- MgAg2SiSe4 (I-4): DFT-PBEsol formation energy -0.48 eV/atom
- Sc2H2IBr3 (No. 156): optB88-vdW formation energy -1.65 eV/atom
- TaCrSiC3 (No. 156): DFT-HSE06 formation energy 0.19 eV/atom
- NaPS2 (No. 9): DFT-r2SCAN formation energy -0.74 eV/atom
- Cd2SnGeAs4 (No. 82): PET-MAD-S 1.6 (machine-learned potential) formation energy -0.17 eV/atom
- Mg4CdZnO6 (No. 164): DFT (LDA) formation energy -2.48 eV/atom
- Y2SnC (No. 166): DFT (LDA) formation energy -0.59 eV/atom
- BaAl2Ge2O8 (No. 147): SCAN (remark: doubtful: it includes the strain energy of another functional's geometry) formation energy -2.71 eV/atom
- C5Sb4 (R3c): r2SCAN+D3(BJ) formation energy 1.41 eV/atom
- Ti2V3S4Se6 (No. 156): r2SCAN+rVV10 formation energy -1.14 eV/atom
- BaCu2P2 (No. 129): DFT-r2SCAN formation energy -0.58 eV/atom
- Hg3ZnSe3Te (No. 6): DFT-r2SCAN formation energy -0.35 eV/atom
- Sc4GeSe2Te (No. 10): MACE-MPA-0 (machine-learned potential) formation energy -1.33 eV/atom
- ZrAuGa (No. 187): DFT-HSE06 formation energy -0.69 eV/atom
- K2LaYO4 (No. 10): DFT-PBEsol formation energy -2.74 eV/atom
- K2TeO4 (potassium tellurate) (No. 139): MACE-MPA-0 (machine-learned potential) formation energy -1.52 eV/atom
- CsRbBr2 (No. 166): PET-OMAD-S (machine-learned potential) formation energy -1.86 eV/atom
- AgCuCdSiTe4 (I-4): DFT (LDA) formation energy -0.11 eV/atom
- CuRh2Pt (No. 119): DFT-r2SCAN formation energy -0.05 eV/atom
- YTa2Ru3 (No. 123): optB88-vdW (remark: doubtful: it includes the strain energy of another functional's geometry) formation energy -0.44 eV/atom
- In3GaAl2As6 (No. 115): PET-OMAD-S+D3(BJ) (machine-learned potential) formation energy -0.21 eV/atom
- SnCd4SeTe4 (R3m): vdW-DF3-opt1 (remark: doubtful: it includes the strain energy of another functional's geometry) formation energy -0.32 eV/atom
- IrRu (No. 141): PET-OMat-S (machine-learned potential) formation energy -0.02 eV/atom
- ZrPtZn2 (No. 216): DFT-PBEsol formation energy -0.61 eV/atom